Calculations on a (010) slab of arsenopyrite-type FeAsSe (8.7-Å-thick slab) with HSE (remark: doubtful: it includes the strain energy of another functional's geometry) yield a specific surface energy of 1.1 J/m2.
Calculations on Ca5ZnO6 in C2/m with GGA-PBEsol yield an effective mass of electrons of 0.40 m0.
Calculations on a (100) slab of La2Rh2Au in P4/mbm (7.4-Å-thick slab) with HSE yield a vacuum work function of 2.5 eV.
With HSE, we obtain for a (110) slab of Cs5F4Cl in C2/m (8.1-Å-thick slab) a computed minimum direct band gap of 5.481 eV.
With PET-MAD-S 1.6 (machine-learned potential), we obtain for Al substituting for Cd in CdHg2SeTe2 in C2 (1 in 4) a substitution energy of 0.2 eV.
Calculations on a (010) film of Al5P3As2 (about 8 Å thick ({110} on the underlying cubic axes), with Sb for the outermost As) with HSE yield a computed energy band gap of 1.7 eV.
Calculations on a (101) slab of CaLaCo4P4 in P4/mmm (3.5-Å-thick slab) with r²SCAN yield a vacuum work function of 4.6 eV.
Calculations on a neutral vanadium vacancy (Vac_V) in VB3 in C2/m (24-site supercell, μ_V at the V-rich limit) with HSE (remark: doubtful: it includes the strain energy of another functional's geometry) yield a formation energy E_f of 5.4 eV.